formula; symmetry; theory; remark; energy of mixing from Mn3Si and W3Si in the Pm-3n structure [meV/atom]
Mn3W3Si2; R32; RPA@PBEsol; doubtful: it includes the strain energy of another functional's geometry; 16.04